Simulation summary

HSE06@PBE run on Cs2PdHgI6 (I4/mmm) finished: calculated electronic band gap = 1.59 eV